Computed values

r2SCAN-D4/SMD//B3LYP-D4 with 12 explicit outer waters run on aqueous complexation reaction [Ru(H2O)6]³⁺ + Br⁻ = [RuBr(H2O)5]²⁺ + H2O (remark: the same calculation in ωB97M-V/SMD missed its lab check; the method's mean absolute error on like measurements is 1.9 log units) finished: log10 of the binding constant at 25 °C = 1.3
r2SCAN+rVV10 run on Sc-substituted polar orthorhombic ZrO2 with Sc on 6.25% of cation sites and 1.56% of the O sites vacant to compensate it, in-plane lattice fixed to the polar phase's (001) plane at -2% biaxial strain, most stable orientation of this phase, one Zr30Sc2O63 special quasirandom structure finished: mean Bader charge of Sc = 2.11 e, mean Bader charge of Zr = 2.69 e, mean Bader charge of O = -1.35 e
r2SCAN ΔSCF run on CuAu-I ordered In0.5Ga0.5As (space group P-4m2), H_i–V_As, In and Ga in alternate (001) planes (the real alloy is mostly random), charge +2, atom: In with 1 H at 2.02 Å and 3 As at 2.61 to 2.66 Å, 2.0 Å from the defect (remark: such values missed their lab check, which had only other elements; one k-point can split like atoms by about 0.3 eV) finished: core-level In 3d binding-energy shift (relative to the perfect crystal) = 0.67 eV, initial-state part of the In 3d shift (relative to the perfect crystal) = 0.69 eV, final-state (screening) part of the In 3d shift (relative to the perfect crystal) = -0.02 eV
optB88-vdW//rev-vdW-DF2 run on SiCl adsorbed on the W (110) facet (remark: the same calculation in rev-vdW-DF2 missed its lab check; some starts fell apart, so it may be short-lived) finished: formation energy (against SiH4(g), HCl(g) and H2(g)) = -2.49 eV
r2SCAN+rVV10 run on hydroxylated bixbyite In2O3(111) (3.4 bridging OH nm⁻²), reaction O-H* + In(acac)3 → O-In(acac)2* + Hacac (first ligand exchange), periodic surface cell, 1.78 nm² (remark: crowded by its periodic images) finished: Bader charge of the reacting H atom at the transition state = 0.64 e, Bader charge of the reacting In atom at the transition state = 2.03 e
r²SCAN run on fcc iridium, B diffusing interstitially, path: the lowest for long-range travel finished: migration barrier = 2.35 eV
r²SCAN run on zinc-blende Si0.5Ge0.5, F_i center, ordered-alloy cell, N↑ − N↓ equivalent to 0 μB with defect charge +1 and 1 μB with defect charge 0 (remark: the same atoms are lower as another defect; one charge is never the lowest (negative U); such energies were too low in their lab check) finished: vertical photoionization energy (electron release from charge 0) = 0.46 eV, vertical emission energy if radiative (hole capture at charge 0) = 0.31 eV
optB88-vdW//rev-vdW-DF2 run on Ni(iPr-dad) adsorbed on Ni(111), iPr-dad: 1,4-diisopropyl-1,4-diazabutadiene (remark: the same calculation in rev-vdW-DF2 missed its lab check) finished: formation energy (against Ni(s), CH4(g), NH3(g) and H2(g)) = 6.18 eV
ωB97X-D3(BJ) run on gaseous Hf(MeCp)(NMe2)2⁺, singlet, cation of: bis(dimethylamido)(methylcyclopentadienyl)hafnium finished: shortest Hf-C distance (center to ligand) = 2.438 Å, longest Hf-C distance (center to ligand) = 2.492 Å, shortest Hf-N distance (center to ligand) = 1.980 Å, longest Hf-N distance (center to ligand) = 2.015 Å, smallest MeCp-Hf-N angle = 112 degrees, largest MeCp-Hf-N angle = 123 degrees
PBEsol on HSE06 geometries run on wurtzite gallium nitride, V_Ga–F_N, charge +1, spin 1, about Cs symmetry, nucleus: Ga with 4 N at 1.93 to 1.95 Å, 1.93 Å from the atom with the most spin, mean of 2 alike (remark: the ground state is unsure; the isotropic part lacks core polarization) finished: isotropic ⁶⁹Ga hyperfine coupling a = -41.5 MHz, axial ⁶⁹Ga hyperfine coupling b (A∥ = a + 2b) = 0.89 MHz
GGA-PBEsol run on W6 cluster on Ru(0001), not reacted with the substrate (remark: the same calculation in r2SCAN+rVV10 missed its lab check; a larger cell may hold a lower, longer shape) finished: energy of the heaped or upright form less the flat-lying form = 1.08 eV
RPBE//r2SCAN+rVV10 run on otherwise hydrogen-covered (000-1) face of 4H-SiC, reaction H(g) + F* → HF(g) (abstraction by a radical) at a surface C atom, with H bonded to a neighboring C, cell area 0.98 nm² (remark: not checked against measurements) finished: adsorption energy before reaction (negative if bound) = 0.06 eV, reaction energy (from the separated reactants to the separated products) = -1.76 eV, reaction energy (from the separated reactants to the adsorbed products, before desorption) = -2.04 eV, desorption energy of the gaseous product = 0.27 eV
ωB97X-D3(BJ) run on gaseous Ti(N(CH3)2)4 finished: dipole moment = 0.00 D
detailed balance with unit sticking on optB88-vdW//rev-vdW-DF2 run on Ni(tmeda)Cl2 adsorbed on Ni/Si-terminated NiSi(111), tmeda: tetramethylethylenediamine (remark: the same calculation in rev-vdW-DF2 missed its lab check on binding energies) finished: log10 of the desorption rate constant in s⁻¹ (200 °C) = -7.4, log10 of the desorption rate constant in s⁻¹ (300 °C) = -3.2, log10 of the desorption rate constant in s⁻¹ (400 °C) = -0.3
r2SCAN+rVV10 run on one Co atom on free-standing monolayer h-BN with a four-atom hole (one N and its three neighbours) whose 6 rim atoms each carry one H, where it lands, in a periodic sheet of 74 atoms finished: highest filled level relative to the vacuum (on the atom's side) = -4.06 eV, lowest empty level relative to the vacuum (on the atom's side) = -2.23 eV
optB86b-vdW on r2SCAN geometries run on zirconium nitride (space group Fm-3m), Pt_Zr center (remark: not checked against measurements) finished: solution energy (against bulk Pt and bulk Zr) = 5.55 eV
rev-vdW-DF2 run on loss of one I atom from adsorbed SiI3OCH3 to the surface, forming SiI2OCH3* and I*, on Si-terminated TaSi2(10-12) (remark: this method missed its lab check) finished: activation barrier from the adsorbed reactant = 0.21 eV, energy of the transition state relative to the gas-phase reactant = -0.49 eV
B3LYP-D4/C-PCM run on the first transition state in the aqueous cleavage of the Si-N bond of Si(NH2)2(OH)-NHSiH3 (a cluster model of silicon nitride) by water (helped by ethylenediamine), 3 further explicit waters, etchant at 1 mol/L, associative path; at this point: Si-O forms and H transfer finished: Si-N distance (bond to the leaving group) = 1.745 Å, magnitude of the imaginary frequency = 439 cm-1, Si-O distance (forming bond) = 1.986 Å, angle between the forming bond and the bond to the leaving group = 87 degrees
RPBE run on a single Ru adatom on Cu(111) with a quarter monolayer of N (remark: the same calculation in r2SCAN+rVV10 missed its lab check on metal adatoms; the adatom is metastable, as it's lower once it enters or rearranges the surface; the added element's arrangement is assumed) finished: adsorption energy from the free atom (negative if bound) = -6.481 eV
r2SCAN+rVV10 on rescaled rev-vdW-DF2 geometries run on germanium substituting for a single rhodium atom 0.5 Å beneath the silicon-terminated (011) surface of RhSi in the MnP structure, Ge relaxes to an off-site position, axes chosen so that b < a < c (remark: the same calculation in rev-vdW-DF2 missed its lab check on pure metals; metastable, as the impurity lies lower away from the site) finished: substitution energy (Ge taken from solid Ge, Rh returned to solid Rh) = 1.84 eV
ωB97M-V/SMD//B3LYP-D4 run on NH3 attack on a Sn(OH)3-OSn(OH)3 cluster representing SnO2 with Sn–O bond rupture in aqueous medium, 3 extra explicit H2O, [etchant] = 1 M, incoming ligand coordinates to the metal first (remark: this method missed its lab check; includes the metal's uptake of water; the metal may hold too few waters; forms with a further bridge, which can be much lower, were left out) finished: Gibbs energy of the reactant complex relative to the separated reactants (25 °C) = -95.4 kJ/mol, Gibbs energy of the first transition state relative to the separated reactants (Sn-N forms, 25 °C) = -55.8 kJ/mol, Gibbs energy of the intermediate relative to the separated reactants (with the bond whole and a new group other than water on the metal, 25 °C) = -124.7 kJ/mol, Gibbs energy of the second transition state relative to the separated reactants (Sn-O breaks, 25 °C) = -69.1 kJ/mol, Gibbs energy of the product complex relative to the separated reactants (25 °C) = -73.1 kJ/mol
a collision-limit estimate on ωB97M-V//PBE0-D3(BJ) run on gas-phase reaction SiCl3(OAc) → SiCl3 + OAc (remark: not checked against measurements) finished: log10 of an upper bound on the high-pressure rate constant in s⁻¹ (200 °C) = -34.7, log10 of an upper bound on the high-pressure rate constant in s⁻¹ (300 °C) = -25.2, log10 of an upper bound on the high-pressure rate constant in s⁻¹ (400 °C) = -18.5
harmonic transition-state theory on RPBE//rev-vdW-DF2 run on the reaction SiH3* → SiH2* + H* on Si-terminated NiSi2(111) finished: log10 of the forward rate constant in s⁻¹ (200 °C) = 3.7, log10 of the forward rate constant in s⁻¹ (300 °C) = 5.1, log10 of the forward rate constant in s⁻¹ (400 °C) = 6.2, log10 of the backward rate constant in s⁻¹ (300 °C, per site at unit coverages) = 6.8
r²SCAN run on monoclinic ZrO2 (space group P21/c), Mg on Zr's site, charge 0 finished: Bader charge of O (one atom 2.0 Å from the defect's centre) = -1.38 e, Bader charge of O (one atom 2.1 Å from the defect's centre, the 3rd highest in value of 3 sorts there) = -1.38 e, Bader charge of O (one atom 2.1 Å from the defect's centre, the 2nd highest in value of 3 sorts there) = -1.32 e, Bader charge of O (one atom 2.1 Å from the defect's centre, the highest in value of 3 sorts there) = -0.75 e, Bader charge of O (one atom 2.3 Å from the defect's centre, the lower in value of 2 sorts there) = -1.38 e, Bader charge of O (one atom 2.3 Å from the defect's centre, the higher in value of 2 sorts there) = -0.77 e